Simulation summary

Formula  Symmetry  Case  Theory  Theoretical band-gap energy [eV]
GdCu2In  Fm-3m  -  PBEsol+U  0.0
intermetallic MnAuAg  I4mm  (110) facet, 11.7 Å film  PBEsol+DMFT  0.0
SnZnTe2  P63mc  sheet, 2 layers  HISS  0.6
intermetallic NiCu5Al4  Cm  (010) facet, 4.1 Å film  r2SCAN meta-GGA  0.0
intermetallic Ag3Sn  -  (100)-cut slab, about 9 Å thick ({11-20} on the underlying hexagonal axes)  HSE06 hybrid DFT  0.0
SrPd2InSn  P4/nmm  -  HSE06 hybrid DFT  0.0
LiMnF4  P21/c  (001) surface, 13.1 Å film  PBEsol+DMFT  3.3
MgBiS2Br  C2/m  -  rMS-RPBEl  2.5
niobium molybdenum germanide NbMoGe4  C2/m  -  HSE06 hybrid DFT  0.0
ordered PdIn0.5Al0.5  P4/mmm  (110) facet, 4.3 Å film  HISS  0.0
hafnium cobalt phosphide HfCo2P2  P-3m1  (11-20) facet, 12.7 Å film  PBEsol+DMFT  0.0
intermetallic VPt6Pd  P4/mmm  -  MS1  0.0